Computed values

Task: estimate the DFT-PBEsol result for quartz (SiO₂) [P3₂21, no. 154].
Answer: a 4.950 Å and lattice constant c 5.442 Å
Experimentally, it has a = 4.91, c = 5.41 Å (quartz, powder, natural mineral in iron ore, XRD Rietveld refinement).

Task: estimate the DFT-r2SCAN result for SrRh₂SiGe [P4/nmm, no. 129].
Answer: a 4.246 Å, lattice constant c 10.02 Å, calculated density 7.243 g/cc, nearest-neighbor distance averaged over all atoms 2.614 Å and shortest interatomic distance 2.432 Å

Task: estimate the DFT-r2SCAN result for Mg₆Ir [Cmcm, no. 63].
Answer: a 8.373 Å, length of lattice vector b 7.365 Å and lattice constant c 9.175 Å

Q: What does DFT-r2SCAN give for a Zr_Nb center in V₃TaNb₂C₆ [P1̄, no. 2] (1 in every 4 substituted)?
A: The a is 3.080 Å, the length of lattice vector b is 5.284 Å, the lattice constant c is 8.116 Å, the ⟨dNN⟩ (dopant site, 6-fold coordination) is 2.253 Å and the relative change in volume per atom is 1.185 %.